Computed values

When VNbO4 (vanadium niobium oxide) in #7 is calculated with GGA-PBEsol, the average DOS within approximately ±0.4 eV of the Fermi level is 0.404 states/eV per atom, the spin polarisation of the electronic states near the Fermi level is 68.87 % and the largest local spin magnetic moment μ_spin is 1.621 μ_B.
When WS3 in P6/mmm (at 4 GPa) is calculated with SCAN, the average DOS within approximately ±0.4 eV of the Fermi level is 0.471 states/eV per atom.
When Ti5S8 in C2/m (+2.4% biaxial strain in the (001) plane, other dimensions held) is calculated with GGA-PBEsol, the average DOS within approximately ±0.4 eV of the Fermi level is 0.583 states/eV per atom, the E(ε) − E(0) is 8.933 meV atom⁻¹ and the half-trace of the in-plane stress tensor (compression negative) is 3.899 GPa.
We ran revTPSS on Hf3TaTi2N6 (hafnium tantalum titanium nitride) in #12 and found that its average DOS within approximately ±0.4 eV of the Fermi level is 0.413 states/eV per atom.
We ran r²SCAN on Fe4B3 in C2/c and found that its average DOS within approximately ±0.4 eV of the Fermi level is 0.467 states/eV per atom, its spin polarisation of the electronic states near the Fermi level is -27.35 % and its largest local spin magnetic moment μ_spin is 2.167 μ_B.
When Cu2SiO4 in I41/amd (+1.6% biaxial strain in the (001) plane) is calculated with GGA-PBE, the average DOS within approximately ±0.4 eV of the Fermi level is 0.200 states/eV per atom, the spin polarisation of the electronic states near the Fermi level is -7.27 %, the largest local spin magnetic moment μ_spin is 0.589 μ_B, the E(ε) − E(0) is 4.466 meV atom⁻¹ and the half-trace of the in-plane stress tensor (compression negative) is 3.771 GPa.
We ran r²SCAN on O6 Rb1 Te2 in #227 (keeping the CsTe2O6 lattice) and found that its average DOS within approximately ±0.4 eV of the Fermi level is 0.058 states/eV per atom.
We ran GGA-PBEsol on AuAg2CuIn12 intermetallic in #25 (-0.8% isotropic strain within the (100) plane) and found that its average DOS within approximately ±0.4 eV of the Fermi level is 0.343 states/eV per atom and its half-trace of the in-plane stress tensor (compression negative) is -0.580 GPa.
When Ti2MoW3Al10 intermetallic in #99 is calculated with GGA-PBE, the average DOS within approximately ±0.4 eV of the Fermi level is 0.551 states/eV per atom.
When W2MoTaS8 (tungsten molybdenum tantalum sulfide) in #156 is calculated with rev-vdW-DF2 (remark: doubtful), the average DOS within approximately ±0.4 eV of the Fermi level is 0.174 states/eV per atom.
When Sc5Si3 in P63/mcm is calculated with LDA (VWN), the average DOS within approximately ±0.4 eV of the Fermi level is 0.730 states/eV per atom.
We ran GGA-PBE on TaNbCo3Ga intermetallic in #187 (-2.4% uniaxial deformation along [0001], cell otherwise fixed) and found that its average DOS within approximately ±0.4 eV of the Fermi level is 1.216 states/eV per atom, its E(ε) − E(0) is 9.379 meV atom⁻¹ and its longitudinal stress in uniaxial tension (+) or compression (−) is -9.519 GPa.
We ran GFN1-xTB (tight binding) on NaMo6Se8 (sodium molybdenum selenide) in #148 ((10-10)-plane biaxial strain: +3%, cell clamped out of plane) and found that its average DOS within approximately ±0.4 eV of the Fermi level is 0.978 states/eV per atom, its E(ε) − E(0) is 15.46 meV atom⁻¹ and its half-trace of the in-plane stress tensor (compression negative) is 3.514 GPa.
When Ba2LaCu3O7 (barium lanthanum copper oxide) in #47 (P = 2.5 GPa) is calculated with vdW-DF2 (remark: doubtful), the average DOS within approximately ±0.4 eV of the Fermi level is 0.330 states/eV per atom.
We ran LDA on Ti2NbN3 (titanium niobium nitride) in #12 and found that its average DOS within approximately ±0.4 eV of the Fermi level is 0.418 states/eV per atom and its total energy minus that of the C2/m configuration in which 50% of pairs are unlike is -2.979 meV atom⁻¹.
We ran rSCAN on MgNiTe4 in P21/c and found that its average DOS within approximately ±0.4 eV of the Fermi level is 0.477 states/eV per atom.
We ran LDA on Co4NiSi10 in Immm (+1.6% biaxial strain in the (001) plane, other dimensions held) and found that its average DOS within approximately ±0.4 eV of the Fermi level is 0.316 states/eV per atom.
When Al2 B4 N5 P1 in #156 is calculated with PBE+D3(BJ), the average DOS within approximately ±0.4 eV of the Fermi level is 0.172 states/eV per atom.
When Sn5Cd3O8 (tin cadmium oxide) in #8 (keeping the Sn5Ge3O8 lattice) is calculated with LDA+U, the average DOS within approximately ±0.4 eV of the Fermi level is 0.201 states/eV per atom.
We ran RPBE on C1 Si1 Sn1 Ta1 in #156 (P = 20 GPa) and found that its average DOS within approximately ±0.4 eV of the Fermi level is 0.633 states/eV per atom.
When HfNbV2O8 (hafnium niobium vanadium oxide) in #12 (spin-restricted) is calculated with GGA-PBE (remark: doubtful), the average DOS within approximately ±0.4 eV of the Fermi level is 0.842 states/eV per atom.
We ran GGA-PBE on HgAlW2O8 (mercury aluminum tungsten oxide) in #15 and found that its average DOS within approximately ±0.4 eV of the Fermi level is 0.248 states/eV per atom.
We ran rev-vdW-DF2 on Al2 B3 Ga1 N6 in #156 (P = 6 GPa) and found that its average DOS within approximately ±0.4 eV of the Fermi level is 0.038 states/eV per atom.
When Nb2WTiO8 (niobium tungsten titanium oxide) in #6 is calculated with SCAN, the average DOS within approximately ±0.4 eV of the Fermi level is 0.452 states/eV per atom.
We ran LDA on MgCu3Cd2O6 (magnesium copper cadmium oxide) in #99 (P = 3 GPa) and found that its average DOS within approximately ±0.4 eV of the Fermi level is 0.313 states/eV per atom.
We ran RPBE on μ-Nb7Co6 and found that its average DOS within approximately ±0.4 eV of the Fermi level is 1.121 states/eV per atom.
We ran GGA-PBE on WCuAl10 in R-3 and found that its average DOS within approximately ±0.4 eV of the Fermi level is 0.482 states/eV per atom.
In experiments on V2O3 (R-3c), the ordered moment is 1.2 μB (for V). We ran WC on corundum-type V2O3 in #167 (ferromagnetic configuration) and found that its average DOS within approximately ±0.4 eV of the Fermi level is 0.546 states/eV per atom, its spin polarisation of the electronic states near the Fermi level is 37.58 % and its largest local spin magnetic moment μ_spin is 0.932 μ_B.
When Mo6 S8 Sb1 in #148 ((0001)-plane biaxial strain: +4.5%, cell clamped out of plane) is calculated with LDA, the average DOS within approximately ±0.4 eV of the Fermi level is 0.503 states/eV per atom, the E(ε) − E(0) is 37.99 meV atom⁻¹ and the half-trace of the in-plane stress tensor (compression negative) is 6.614 GPa.
We ran LDA on Ni6MnSe8 (nickel manganese selenide) in #225 and found that its average DOS within approximately ±0.4 eV of the Fermi level is 0.733 states/eV per atom, its spin polarisation of the electronic states near the Fermi level is -7.08 % and its largest local spin magnetic moment μ_spin is 2.375 μ_B.
When Pt5Pd3Si8 (platinum palladium silicide) in #6 (P = 3 GPa) is calculated with LAK, the average DOS within approximately ±0.4 eV of the Fermi level is 0.229 states/eV per atom.
When Zr2WMoS8 (zirconium tungsten molybdenum sulfide) in #6 is calculated with LDA, the average DOS within approximately ±0.4 eV of the Fermi level is 0.566 states/eV per atom.